{"compound": "zinc-blende silicon carbide", "system": "boron substituting for carbon, 3C polytype, charge 0, spin 1/2, about C1 symmetry, nucleus: Si with 3 C at 1.88 to 1.91 Å and 1 B at 1.93 Å, 1.93 Å from the atom with the most spin", "method": "DFT-HSE06", "remark": "the isotropic part lacks core polarization", "isotropic ²⁹Si hyperfine coupling a [MHz]": 12.5, "axial ²⁹Si hyperfine coupling b (A∥ = a + 2b) [MHz]": -3.18}
{"compound": "Si (silicon)", "system": "substitutional gold atom, charge 0, spin 1/2, about C1 symmetry, nucleus: Si with 3 Si at 2.33 to 2.38 Å and 1 Au at 2.44 Å, 3.97 Å from the atom with the most spin", "method": "DD-PBE0 on HSE06 geometries", "remark": "not the lowest state that a search found; the ground state is unsure; the isotropic part lacks core polarization", "isotropic ²⁹Si hyperfine coupling a [MHz]": -59.3, "axial ²⁹Si hyperfine coupling b (A∥ = a + 2b) [MHz]": -18.2}
{"compound": "alpha-quartz silicon dioxide", "space_group": "P3221", "system": "oxygen self-interstitial next to tin substituting for silicon, charge +1, spin 1/2, about C1 symmetry, nucleus: Si with 4 O at 1.58 to 1.74 Å, 2.32 Å from the atom with the most spin", "method": "PBEsol on HSE06 geometries", "remark": "the isotropic part lacks core polarization", "isotropic ²⁹Si hyperfine coupling a [MHz]": 11.5, "axial ²⁹Si hyperfine coupling b (A∥ = a + 2b) [MHz]": -0.73}
{"compound": "beta-Si3N4", "space_group": "P63/m", "system": "C on Si's site next to interstitial H, charge 0, spin 1/2, about Cs symmetry, nucleus: Si with 4 N at 1.72 to 1.77 Å, 2.79 Å from the atom with the most spin, mean of 2 alike", "method": "r2SCAN on HSE06 geometries", "remark": "this charge is never the stable one; the isotropic part lacks core polarization", "isotropic ²⁹Si hyperfine coupling a [MHz]": -2.80, "axial ²⁹Si hyperfine coupling b (A∥ = a + 2b) [MHz]": -1.14}
{"compound": "zinc-blende Si0.5Ge0.5", "space_group": "F-43m", "system": "interstitial iron atom, an ordered alloy, charge 0, spin 1, about Td symmetry, nucleus: Si with 4 Ge at 2.40 Å, 9.9 Å from the atom with the most spin, mean of 12 alike", "method": "r2SCAN on HSE06 geometries", "remark": "the isotropic part lacks core polarization", "isotropic ²⁹Si hyperfine coupling a [MHz]": 1.11, "axial ²⁹Si hyperfine coupling b (A∥ = a + 2b) [MHz]": 0.08}
{"compound": "sinoite (disilicon dinitride oxide)", "system": "interstitial hydrogen atom next to carbon substituting for nitrogen, charge -1, spin 1/2, about C1 symmetry, nucleus: Si with 1 O at 1.64 Å, 2 N at 1.73 to 1.74 Å and 1 C at 1.78 Å, 2.44 Å from the atom with the most spin", "method": "PBEsol on HSE06 geometries", "remark": "this charge is never the stable one; the isotropic part lacks core polarization", "isotropic ²⁹Si hyperfine coupling a [MHz]": -7.12, "axial ²⁹Si hyperfine coupling b (A∥ = a + 2b) [MHz]": -3.94}